crystal  space group  system  method  remark  result
SrRh$_{6}$Ge$_{3}$Si  P$\bar{6}$m2  silicon-site antimony (SbSi), 1 in 6  r2SCAN  -  ΔE$_{sub}$ 1.53 eV
Fe2PtNi  I-4m2  (100) surface, 7.3 Å film  HSE06  -  computed E$_{gap}$ 0.00 eV
O3-CoO$_{2}$  -  2D form, 2 layers  HSE06+D3(BJ)  -  magnetic moment per atom 0.33 μB/atom
CuH$_{6}$N$_{2}$Br  C2/c  copper-site lead (PbCu), 1 in 4  Hartree-Fock  -  total magnetic moment per cell 1 μ_B; highest spin moment of any atom 0.244 μ_B
Nb$_{2}$O$_{2}$F$_{3}$  C2/c  (001)-oriented surface, 10.7 Å film  HSE06  doubtful: it includes the strain energy of another functional's geometry  specific surface energy 0.80 J/m^2
ordered Si$_{0.125}$Ge$_{0.875}$  Amm2  -  r2SCAN  -  volume 23.7 Å^3/atom
ordered In$_{3}$Te$_{1.5}$Se$_{0.5}$S$_{2}$  P1  -  LDA  doubtful: it includes the strain energy of another functional's geometry  energy of mixing ΔE$_{mix}$ (reference states: In$_{3}$Se$_{2}$S$_{2}$ and In$_{3}$Te$_{2}$S$_{2}$, both in space group C2/m) 1.514 meV atom⁻¹
Ba$_{2}$Bi$_{2}$Se$_{5}$  P$\bar{3}$m1  neutral bismuth antisite on the selenium site (BiSe) (next to 6 Ba), 36-atom cell, from the pure elements  r2SCAN  doubtful: it includes the strain energy of another functional's geometry  E$_{f}$ 4.00 eV
Hf$_{3}$Zn$_{2}$In  P4/mmm  (101)-oriented surface, 11.7 Å film  r2SCAN  -  specific surface energy 1.85 J/m^2
In$_{3}$N$_{2}$As  Cm  neutral indium monovacancy (VIn) (site 6 of 6), 36-atom cell, from the pure elements  HSE06  doubtful: it includes the strain energy of another functional's geometry  E$_{f}$ 2.12 eV
CaZnO$_{2}$  Pnma  neutral oxygen monovacancy (VO) (5-fold site), 32-atom cell  HSE06  -  computed largest energy gap near the Fermi level 2.752 eV; computed energy gap between occupied and unoccupied states 2.752 eV
ordered Cd$_{0.5}$Zn$_{0.5}$O  I$\bar{4}$2d  zinc-site aluminum (AlZn), 1 in 8  r2SCAN  -  ΔE$_{sub}$ -3.91 eV
tetragonal spinel ZnV$_{2}$O$_{4}$  -  vanadium-site chromium ($\mathrm{Cr_{V}}$), 1 in 8  OFR2  -  electronic density of states near the Fermi level (within about 0.4 eV) 0.430 states/eV per atom; spin polarization near E$_{F}$ -1.46 %; total magnetic moment per cell 0.928 μ_B; highest spin moment of any atom 2.728 μ_B
MgC$_{2}$O$_{4}$  P2$_{1}$/c  -  r²SCAN+rVV10  -  computed largest energy gap near the Fermi level 4.078 eV; computed energy gap between occupied and unoccupied states 4.078 eV
Ni$_{4}$In$_{2}$Sn$_{5}$Bi  P$\bar{4}$2m  -  PET-OMat-S (machine-learned potential)  -  volume 21.0 Å^3/atom
YScTa$_{2}$O$_{8}$  P2  neutral tantalum monovacancy (VTa) (site 1 of 2), 24-atom cell  PBEsol  -  total magnetic moment per cell 5 μ_B; highest spin moment of any atom 0.723 μ_B